Calculated properties

The reaction [C4H12NSi]* + Ru(tmm)(CO)3 → [C4H12NSi]Ru(tmm)(CO)2* + CO (Ru(tmm)(CO)3 = tricarbonyl(trimethylenemethane)ruthenium) at a full inhibitor layer of bis(dimethylamino)dimethylsilane (bound by SiMe2(NMe2)2 + H* → SiC4H12N* + C2H7N; 0.7 per nm²) on methylated a-SiO₂ (SiOCH model) with 2.8 Si-CH₃ and 1.4 OH per nm² (A = 1.45 nm² per cell) was studied in r2SCAN+rVV10 (remark: not checked against measurements; an unconfirmed saddle; one patch of a glass that a learned potential made; the slab may have a lower form), where its ETS relative to the separated reactants equals 1.36 eV and its barrier height measured from the adsorbed state equals 1.96 eV. Within DFT (r2SCAN), fluorine at an interstitial site in trimolybdenum silicide (space group Pm3̄n) (a further low-energy site, F surrounded by 1 Si and 3 Mo, offset 1.35 Å from the closest undisplaced Si position) is found to have a net Bader charge of fluorine of -0.96 e and a Bader atomic volume of fluorine of 7.9 Å^3. CH₂C adsorbed on Si-terminated t-WSi₂(112) was studied in optB88-vdW//rev-vdW-DF2 (remark: the same calculation in rev-vdW-DF2 missed its lab check; the surface itself rearranges), where its ΔEf [CH₄(g)/H₂(g) reference] equals 2.07 eV. Within rev-vdW-DF2, the reaction RuO(tmm)* → RuO* + tmm* on Ru(0001) (tmm: trimethylenemethane) is found to have a breaking Ru-C bond distance at the TS of 2.83 Å, a magnitude of the imaginary frequency at the transition state in the rigid-slab approximation of 53 cm^-1, a net atomic Bader charges summed over the adsorbate in the transition state of -0.46 e and a change in forward activation energy on including zero-point energy of 0.05 eV. Within B3LYP-D4/C-PCM, SiH₂(SiH₃)-OH(aq) (initial state, bond at the dash not yet attacked) is found to have a Si–O(leaving group) distance of 1.669 Å. Ce on C's site in C (space group Fd-3m) (neutral, 1e20 defects/cm³) was studied in r2SCAN + T-matrix and Boltzmann transport (remark: this method missed its lab check), where its lattice thermal conductivity at room temperature with defect scattering from the mass difference only equals 512 W m⁻¹ K⁻¹ and its phonon thermal conductivity at room temperature with defect-induced force-constant changes but no mass difference equals 516 W m⁻¹ K⁻¹. Within LAK on r2SCAN geometries, an O atom (bonded to 1 In and 3 Zn; 3.25 Å from the defect) at interstitial H (charge +1; as a hydroxyl; nearest metals In at 2.6 Å, In at 2.6 Å, Zn at 2.8 Å, In at 2.8 Å and Zn at 3.0 Å) in low-density a-InGaZnO₄ (ρ = 4.75 g/cm³) (remark: such values missed their lab check; a learned potential made the glass) is found to have a ¹⁷O quadrupolar coupling constant C_Q of 1.53 MHz. Within r2SCAN+rVV10//rev-vdW-DF2, the reaction Cu(acac)2* → Cu(CH3C(O)CHC(CH2)O)(acac)* + H* on Al-terminated θ-CuAl2(001) precovered with 5.5 C2H5 per nm² (1.83 nm² cell, acac: acetylacetonate) (remark: the same calculation in rev-vdW-DF2 missed its lab check on clean surfaces' barriers; the surface itself rearranges; the layer rearranges into a higher form than its reference, and a lower one may exist; it binds differently on the clean surface) is found to have a transition-state destabilization relative to the clean surface, both energies referenced to the gas (positive = less stable) of 3.63 eV. Fe on Ga's site with added H near the interface of amorphous SiO2 on amorphous InGaZnO4 (model 2) (4.1 Å into the amorphous InGaZnO4 from interface 1) was studied in hybrid DFT (HSE06) (remark: one site in one model; an unsure charge correction; not checked against measurements), where its EB, positive when bound, relative to interstitial H 5.0 Å deep in amorphous InGaZnO₄, EF = E_VBM of amorphous InGaZnO₄ equals 0.50 eV. Within B2GP-PLYP-D3(BJ)//ωB97X-D3(BJ), the electron-induced heterolytic dissociation TiF₄(AsH₃) → TiF₄⁻ + AsH₃⁺ in the gas phase (remark: not checked against measurements) is found to have a thermodynamic threshold energy at 0 K of 8.22 eV. ion-pair production in the gas phase (e + NH₂Cl → NH₂⁺ + Cl⁻ + e) was studied in r2SCAN-D4//ωB97X-D3(BJ) (remark: not checked against measurements), where its thermodynamic threshold energy at 0 K equals 9.96 eV. Within HISS, an O vacancy with added NH near the interface of amorphous Al₂O₃ on amorphous InGaZnO₄ (0.6 Å deep in a-Al₂O₃, measured from interface 1) (remark: one site in one model; the passivant doesn't stay bonded at the defect; the same calculation in HSE06 missed its lab check) is found to have a +2/+1 trap level above the valence band edge of amorphous InGaZnO₄ of 1.50 eV and a +1/0 trap level above the valence band edge of amorphous InGaZnO₄ of 1.72 eV.